Ta4CoSi in I422 (-1.6% uniaxial strain along [110]) was studied in PBEsol+DMFT, where its max. long-lived d moment (PM state) equals 0.149 Bohr magnetons, its largest equal-time local magnetic moment of any d shell equals 1.466 Bohr magnetons and its quasiparticle mass enhancement equals 1.063.
LaYIn2Sc4Te4 in I4mm was studied in vdW-DF2, where its formation energy equals -0.55 eV per atom.
Within r2SCAN meta-GGA, NaZnSeH in R-3m (+1.5% biaxial strain in the (11-20) plane, other dimensions held) is found to have a static dielectric constant κ of 10.3.
WTaGeSi3 in No. 99 was studied in r2SCAN meta-GGA, where its unit cell dimension a equals 3.267 Å, its unit-cell edge length c equals 8.065 Å, its mass density equals 10.07 g/cm³, its mean nearest-neighbour distance equals 2.639 Å, its shortest Ta–neighbor distance in the first coordination shell equals 2.663 Å and its first-shell Ta bond distance (max.) equals 2.734 Å.
Cu2AgAu in No. 139 was studied in PET-MAD-S 1.6 (machine-learned potential), where its VRH shear modulus G equals 36.95 GPa, its E_Hill equals 100.8 GPa, its C11 equals 177.6 GPa, its C12 equals 96.76 GPa, its C13 equals 113.0 GPa and its C33 equals 128.0 GPa.
Within vdW-DF-cx, AgCu4Sn in F-43m is found to have a formation energy of 0.01 eV per atom.
AuNi in No. 129 (P = 8 GPa) was studied in r2SCAN meta-GGA (remark: doubtful: two programs disagree under PBEsol), where its unit cell dimension a equals 2.834 Å, its unit-cell edge length c equals 6.716 Å and its first-shell Ni bond distance (max.) equals 2.932 Å.
Within r2SCAN meta-GGA, InAl7Pd4 in No. 215 is found to have a computed band gap of 0.00 eV.